Computed values

compound; symmetry; system; theory; substitution energy E_sub [eV]
AlRu2Ta; P4/mmm; Pt_Ru, substitution level 1/16; DFT-PBEsol; 0.4
ZnMgSi2O6; R3; In_Si (site 1 of 2), substitution level 1/8; DFT-r2SCAN; 6.8